compound  case  theory  remark  adsorbate binding energy Eb (more negative = stronger binding) [eV]
HBr precursor or gas species adsorbed on hydroxylated anatase TiO2(001), terminal OH site density 4.7/nm²  non-dissociative adsorption, θ = 0.78 nm⁻²  ωB97M-V//r²SCAN+rVV10  not checked against measurements; the real surface's reconstruction is left out; at best metastable, as a reacted form is lower in r2SCAN+rVV10  -0.32
adsorption system of ZrCl4 on hydroxylated In2O3(111) (bixbyite), 3.4 bridging OH nm^-2  non-dissociative adsorption, θ = 0.56 nm⁻²  rev-vdW-DF2//r²SCAN+rVV10  not checked against measurements; at best metastable, as a reacted form is lower in r2SCAN+rVV10; a bond of the surface opens  -2.34